Calculated properties

SnMgBr6 (R-3, no. 148) by DFT-PBEsol -> E_form -1.0 eV atom⁻¹
Ge3Pb3C2 (Cm, no. 8) by hybrid DFT (HSE06) -> E_form 0.8 eV atom⁻¹
Ga2InScN4 (C2/m, no. 12) by DFT-PBEsol -> E_form -0.5 eV atom⁻¹
CoPdHfSi2 (I-4m2, no. 119) by PET-OMat-S (machine-learned potential) -> E_form -0.7 eV atom⁻¹
SnZr2S6 (C2/m, no. 12) by rVV10 -> E_form -1.3 eV atom⁻¹
Al3B2As5 (I-4m2, no. 119) by DFT-PBEsol -> E_form -0.1 eV atom⁻¹
W3HfTa2 (Cmmm, no. 65) by optB88-vdW (remark: doubtful: it includes the strain energy of another functional's geometry) -> E_form 0.0 eV atom⁻¹
RbCsTeF6 (P3, no. 143) by vdW-DF3-opt1 (remark: doubtful: it relaxed to a cell whose proportions differ from the given one's by over 8%) -> E_form -2.6 eV atom⁻¹
Cu2MgPd3 (P-3m1, no. 164) by MACE-MPA-0 (machine-learned potential) -> E_form -0.2 eV atom⁻¹
AlB2AsPSb (Cm, no. 8) by vdW-DF-cx (remark: doubtful: it includes the strain energy of another functional's geometry) -> E_form 0.1 eV atom⁻¹
RuSi4P4 (P1, no. 1) by MACE-MPA-0 (machine-learned potential) -> E_form -0.3 eV atom⁻¹
GaTi3C (Cmcm, no. 63) by DFT (LDA) (remark: doubtful: it includes the strain energy of another functional's geometry) -> E_form -0.7 eV atom⁻¹